Calculated properties

crystal & space group & method & result \\
\hline
C$_{30}$H$_{18}$N$_4$O$_6$ & P1, no. 1 & r2SCAN+rVV10 & electron density of states mass 5.7 m_e; effective density of conduction states at 300 K 3.4e+20 per cm³; distance to the next conduction band 0.11 eV; hole mass 43 m_e; hole density of states mass 14 m_e; effective density of valence states at 300 K 1.3e+21 per cm³ \\
Zn$_2$VN$_3$ & Cmc2$_1$, no. 36 & r2SCAN & electron density of states mass 0.85 m_e; effective density of conduction states at 300 K 2e+19 per cm³; distance to the next conduction band 0.50 eV; hole mass 1.2 m_e; hole density of states mass 2.1 m_e; effective density of valence states at 300 K 7.8e+19 per cm³ \\
orthorhombic MgSiN$_2$ & - & r2SCAN & electron density of states mass 0.36 m_e; effective density of conduction states at 300 K 5.5e+18 per cm³; distance to the next conduction band 1.08 eV; hole mass 1.6 m_e; hole density of states mass 3.1 m_e; effective density of valence states at 300 K 1.4e+20 per cm³ \\
K$_3$SrPu$_2$O$_9$ & Cm, no. 8 & r2SCAN & electron density of states mass 3.7 m_e; effective density of conduction states at 300 K 1.8e+20 per cm³; distance to the next conduction band of its spin 0.21 eV; distance to the conduction bottom of the other spin 0.17 eV; hole mass 16 m_e; hole density of states mass 10 m_e \\
Ba$_2$V$_2$O$_7$ & C2/m, no. 12 & r2SCAN & electron density of states mass 7.3 m_e; effective density of conduction states at 300 K 5e+20 per cm³; distance to the next conduction band 0.00 eV; hole mass 4.4 m_e; hole density of states mass 4.7 m_e; effective density of valence states at 300 K 2.6e+20 per cm³ \\
Y$_2$NiB$_4$O$_{10}$ & P2$_1$/c, no. 14 & r2SCAN+U & electron density of states mass 18 m_e; effective density of conduction states at 300 K 1.9e+21 per cm³; distance to the next conduction band of its spin 0.00 eV; distance to the conduction bottom of the other spin 1.39 eV; hole mass 6.0 m_e; hole density of states mass 4.3 m_e \\
Co$_3$V(PO$_4$)$_4$ & Pm, no. 6 & r2SCAN+U & electron density of states mass 7.7 m_e; effective density of conduction states at 300 K 5.3e+20 per cm³; distance to the next conduction band of its spin 0.11 eV; distance to the conduction bottom of the other spin 0.03 eV; hole mass 13 m_e; hole density of states mass 8.5 m_e \\
CsLiCdF$_4$ & P2$_1$/m, no. 11 & r2SCAN & electron density of states mass 0.58 m_e; effective density of conduction states at 300 K 1.1e+19 per cm³; distance to the next conduction band 2.62 eV; hole mass 20 m_e; hole density of states mass 24 m_e; effective density of valence states at 300 K 2.9e+21 per cm³ \\